Simulation summary

Crystal; Space group; Functional; Result
Mn(SO4)(OH); C2/c; PBE; enthalpy of formation -1.4 eV per atom
GdRhH3; Pm-3m; r²SCAN; cell volume per atom 10 Å^3/atom
triclinic TlC4Cl; P1; r2SCAN+rVV10; bulk modulus B0 66 GPa
Rh2PdSn; Fm-3m; PBEsol; enthalpy of formation -0.3 eV per atom